DFT-r2SCAN run on c-indium(III) oxide, W atom occupying an In lattice site paired with a Zn atom occupying an In lattice site (WIn–ZnIn), charge +2, on the In site with 6 O at 2.13 to 2.23 Å (remark: such values missed their lab check) finished: initial-state O 1s core-level binding energy shift relative to the pristine crystal for an atom 3.0 Å from the defect center = 1.47 eV, initial-state ΔE_B(O 1s), defective minus perfect crystal, for a single atom 3.4 Å from the defect centre (lower signed value of 2 site types there) = 0.33 eV, initial-state O 1s core-level binding energy shift relative to the pristine crystal for an atom 3.4 Å from the defect center (higher value of 2 inequivalent site types at that distance) = 1.30 eV, initial-state O 1s core-level binding energy shift relative to the pristine crystal for an atom 3.9 Å from the defect center = 1.04 eV